First-principles data

Formula & Space group & Case & Method & Remark & Result \\
\hline
Ru(Me-amd)2(CO)2 adsorbed on Ru(10-15) precovered with 5.9 CH3 per nm² & - & 1.69 nm² cell, Me-amd: N,N'-dimethylacetamidinate & r2SCAN+rVV10//rev-vdW-DF2 & the same calculation in rev-vdW-DF2 missed its lab check on clean surfaces; the layer rearranges into a higher form than its reference, and a lower one may exist; the search may have missed a lower arrangement of the layer & adsorption energy (negative if bound) -2.66 eV \\
O_i in the subsurface of the TiN(100) face & - & energetically most favourable site 2.15–4.3 Å into the slab, at 1.4 O atoms per square nanometre & RPBE on rescaled rev-vdW-DF2 geometries & the same calculation in rev-vdW-DF2 missed its lab check on pure metals & absorption energy (O taken from gaseous H2O minus H2, negative if exothermic) 4.36 eV; energy relative to O on the surface 4.81 eV \\
θ-TaN(0001), with a full layer of NH in the places of the next N & - & Cl atom (in Cl3Ta; bonded to Ta; accepting an H bond from N; Cl-Ta 2.51 Å) of the adsorbed product of the step N-TaCl4* + H → N-TaCl3* + HCl (earlier: TaCl5 binds at N-H and loses Cl as HCl), coverage 1.12 per nm² & r2SCAN ΔSCF on r2SCAN+rVV10 geometries & not checked against measurements; an idealized termination; the program warned about the relaxation's electronic state; the slab is probably too thin, so it may be 0.4 eV off; the product may have lower forms & core-level Cl 2p3/2 binding-energy shift (relative to Cl bonded to Ta in gaseous TaCl5, a mean over 5 such atoms, after adding the adsorbate-free surface's work function) -5.62 eV; initial-state part of the Cl 2p3/2 shift (relative to Cl bonded to Ta in gaseous TaCl5, a mean over 5 such atoms, after adding the adsorbate-free surface's work function) -4.02 eV; final-state (screening) part of the Cl 2p3/2 shift (relative to Cl bonded to Ta in gaseous TaCl5, a mean over 5 such atoms, after adding the adsorbate-free surface's work function) -1.60 eV \\
amorphous In-Ga-Zn oxide (In:Ga:Zn = 2:1:2) & - & O atom (bonded to 3 In and 1 Ga; 3.11 Å from the defect) at an O vacancy (charge +2; the missing O was bonded to 2 In and 1 Ga; nearest metals Ga at 2.0 Å, In at 2.2 Å, In at 2.5 Å, Ga at 3.3 Å and Zn at 3.6 Å) & HSE06 on r2SCAN geometries & such values missed their lab check; a learned potential made the glass; includes a lasting rearrangement of the glass & quadrupole coupling C_Q of ¹⁷O 2.27 MHz \\
OH-terminated m-HfO$_{2}$($\bar{1}$11) (terminal OH: 2.3 nm⁻², bridging OH: 2.3 nm⁻²) & - & surface Hf atom (bonded to 7 O and H; 2.0 Å below the adsorbate-free surface's top heavy atom) beside intact adsorbed SiH3(NMe2), coverage = 0.76/nm2 & HSE06 ΔSCF on r2SCAN+rVV10 geometries & its lab check passed, but had no case like this; its calibration, in a metal, may not carry over; less sure for a transition metal in a compound & core-level Hf 4f7/2 binding energy (from the vacuum level of the adsorbate-free surface, calibrated to one measured line) 21.42 eV \\
cubic W & Im$\bar{3}$m, cubic & Au solute substituting for W at the edge dislocation with Burgers vector 1/2⟨111⟩, Burgers vector b = 1/2⟨111⟩, ξ = ⟨112⟩, glide on (110), linear defect density of 1 per 7.7 Å & GGA-PBEsol & the same calculation in r2SCAN missed its lab check & binding energy to the dislocation (positive if they attract) 1.42 eV \\
cubic Mo$_{3}$Si & Pm$\bar{3}$n, cubic & interstitial Ir diffusion & RPBE on r2SCAN geometries & not checked against measurements & migration barrier (in all three dimensions) 1.44 eV; solution energy at the highest saddle (against bulk Ir) 6.72 eV \\
beta-Ga2O3 & C2/m & F on O's site next to Fe on Ga's site, charge 0, spin 2, on the O site with 3 Ga at a mean 1.91 Å and the Ga site with 6 O at a mean 2.00 Å, about C1 symmetry, nucleus: O with 2 Ga at 1.81 to 1.82 Å and 1 Fe at 1.98 Å, 1.98 Å from the atom with the most spin & HSE06 hybrid DFT & - & isotropic ¹⁷O hyperfine coupling a -12.2 MHz; axial ¹⁷O hyperfine coupling b (A∥ = a + 2b) -1.07 MHz; quadrupole coupling eQVzz/h of ¹⁷O 5.93 MHz; field-gradient asymmetry η 0.39; net spin on the atom (in its Voronoi cell) 0.062 electrons; net s spin on the atom (in its PAW sphere) 0.005 electrons \\
NbSi2 & P6222 & free-standing 1.01 nm diameter [0001] nanowire, 36 atoms per repeat, as Nb12Si24 & RPBE on rescaled r2SCAN geometries & this method missed its lab check on elements' work functions; partly reconstructed from the ideal cut & work function 4.05 eV \\
amorphous In-Ga-Zn-O (In:Ga:Zn = 10:1:1) & - & O atom (neighbours In at 2.11 Å (which has 5 O), In at 2.20 Å (6 O), In at 2.24 Å (6 O), In at 2.27 Å (6 O)), quenched sample no. 5, free of defects, convolved with a 1 eV broadening function, energies calibrated on the observed peak of ZnO & r2SCAN with a full core hole & not checked against measurements; a learned potential made the glass & peak cross-section of the O K-edge absorption (1st of 3 peaks) 1.12 Mb; peak cross-section of the O K-edge absorption (2nd of 3 peaks) 0.68 Mb; peak cross-section of the O K-edge absorption (3rd of 3 peaks) 0.83 Mb \\
(101) face of α-cristobalite SiO$_{2}$ carrying 4.9 OCH$_{3}$ per nm² & - & etch step (*O)3Si(OCH3) + HF(g) + NH3(g) → (*O)3SiF + CH3OH(g) + NH3(g) (HF replacing OCH3, with NH3 as the proton's relay), supercell cross-section 1.63 nm² & HSE06-D3(BJ)//r2SCAN+rVV10 & - & calculated gap of the thin slab with its surface states (before the step) 6.95 eV; highest occupied level of the slab (before the step, relative to vacuum) -7.59 eV; lowest unoccupied level of the slab (before the step, relative to vacuum) -0.64 eV; calculated gap of the thin slab with its surface states (after the step, with any gaseous product gone) 7.09 eV; highest occupied level of the slab (after the step, with any gaseous product gone, relative to vacuum) -7.70 eV; lowest unoccupied level of the slab (after the step, with any gaseous product gone, relative to vacuum) -0.61 eV \\
amorphous In-Ga-Zn-O (In:Ga:Zn = 3:2:1) & - & O atom (neighbours Ga at 1.90 Å (which has 4 O), In at 2.28 Å (5 O), In at 2.34 Å (6 O), In at 2.35 Å (5 O); 2.48 Å from the defect) at an O vacancy (charge 0; the missing O was bonded to 4 In; nearest metals In at 1.7 Å, In at 2.1 Å, In at 2.1 Å, In at 2.3 Å and Ga at 3.3 Å) & HSE06 ΔSCF on r2SCAN geometries & not checked against measurements; a learned potential made the glass & core-level O 1s binding-energy shift (relative to its element's mean in the defect-free film) -0.28 eV \\